Calculations on an O atom (neighbours Ga at 1.83 Å (which has 5 O), In at 2.12 Å (6 O), In at 2.13 Å (5 O)) in amorphous InGaZnO4 of low density (5.53 g/cm³) (defect-free, quenched sample 6, 1 eV broadening, energy scale calibrated to ZnO's measured peak) with LAK with a full core hole on r2SCAN geometries (remark: not checked against measurements; a learned potential made the glass) yield a peak cross-section of the O K-edge absorption (1st of 2 peaks) of 1.04 Mb and a peak cross-section of the O K-edge absorption (2nd of 2 peaks) of 0.70 Mb.